Computed values

RhNi2MgB (P4/mmm) was studied in r2SCAN meta-GGA, where its average partial charge on magnesium by Bader partitioning equals 1.61 e, its average partial charge on nickel by Bader partitioning equals -0.25 e, its average partial charge on rhodium by Bader partitioning equals -0.85 e and its average partial charge on boron by Bader partitioning equals -0.26 e. InCo3La3 (Cmcm) was studied in r2SCAN meta-GGA, where its average partial charge on lanthanum by Bader partitioning equals 1.15 e, its average partial charge on cobalt by Bader partitioning equals -0.90 e and its average partial charge on indium by Bader partitioning equals -0.75 e. Pd5SrAs3 (Cmcm) was studied in r2SCAN meta-GGA, where its average partial charge on strontium by Bader partitioning equals 1.48 e, its average partial charge on palladium by Bader partitioning equals -0.19 e and its average partial charge on arsenic by Bader partitioning equals -0.18 e. Rb4OBr2 (I4/mmm) was studied in r2SCAN+rVV10, where its average partial charge on rubidium by Bader partitioning equals 0.80 e, its average partial charge on oxygen by Bader partitioning equals -1.51 e and its average partial charge on bromine by Bader partitioning equals -0.85 e. Within r2SCAN+U, LaMgCrSnO6 (Pc) is found to have an average partial charge on lanthanum by Bader partitioning of 2.14 e, an average partial charge on magnesium by Bader partitioning of 1.77 e, an average partial charge on chromium by Bader partitioning of 1.88 e, an average partial charge on tin by Bader partitioning of 2.53 e and an average partial charge on oxygen by Bader partitioning of -1.39 e. Ga2Cs4Se5 (P-1) was studied in r2SCAN+rVV10, where its average partial charge on cesium by Bader partitioning equals 0.79 e, its average partial charge on gallium by Bader partitioning equals 1.05 e and its average partial charge on selenium by Bader partitioning equals -1.05 e. Within r2SCAN meta-GGA, ZnCu4Sc5 (P4/mmm) is found to have an average partial charge on scandium by Bader partitioning of 1.49 e, an average partial charge on copper by Bader partitioning of -1.51 e and an average partial charge on zinc by Bader partitioning of -1.38 e. In3ZnSr (I4mm) was studied in r2SCAN meta-GGA, where its average partial charge on strontium by Bader partitioning equals 1.39 e, its average partial charge on zinc by Bader partitioning equals -0.38 e and its average partial charge on indium by Bader partitioning equals -0.34 e. Within r2SCAN meta-GGA, NbB (Pnma) is found to have an average partial charge on niobium by Bader partitioning of 1.11 e and an average partial charge on boron by Bader partitioning of -1.11 e. InZnSc (P63mc) was studied in r2SCAN meta-GGA, where its average partial charge on scandium by Bader partitioning equals 1.47 e, its average partial charge on zinc by Bader partitioning equals -0.64 e and its average partial charge on indium by Bader partitioning equals -0.83 e. Within r2SCAN meta-GGA, Mg2FeGe2 (C2/m) is found to have an average partial charge on magnesium by Bader partitioning of 1.59 e, an average partial charge on iron by Bader partitioning of -0.26 e and an average partial charge on germanium by Bader partitioning of -1.46 e. Ga4ZnBa3 (Pmmn) was studied in r2SCAN meta-GGA, where its average partial charge on barium by Bader partitioning equals 1.17 e, its average partial charge on zinc by Bader partitioning equals -0.39 e and its average partial charge on gallium by Bader partitioning equals -0.78 e. Cs2CoO3 (Cmce) was studied in r2SCAN+U, where its average partial charge on cesium by Bader partitioning equals 0.85 e, its average partial charge on cobalt by Bader partitioning equals 1.67 e and its average partial charge on oxygen by Bader partitioning equals -1.13 e. GaZnNiCo (F-43m) was studied in r2SCAN meta-GGA, where its average partial charge on cobalt by Bader partitioning equals -0.13 e, its average partial charge on nickel by Bader partitioning equals -0.35 e, its average partial charge on zinc by Bader partitioning equals 0.24 e and its average partial charge on gallium by Bader partitioning equals 0.25 e. HfSc2YAs4 (P2/m) was studied in r2SCAN meta-GGA, where its average partial charge on yttrium by Bader partitioning equals 1.76 e, its average partial charge on scandium by Bader partitioning equals 1.66 e, its average partial charge on hafnium by Bader partitioning equals 1.83 e and its average partial charge on arsenic by Bader partitioning equals -1.73 e. Within r2SCAN meta-GGA, CuPt5Mg2 (I4/mmm) is found to have an average partial charge on magnesium by Bader partitioning of 1.65 e, an average partial charge on platinum by Bader partitioning of -0.69 e and an average partial charge on copper by Bader partitioning of 0.15 e.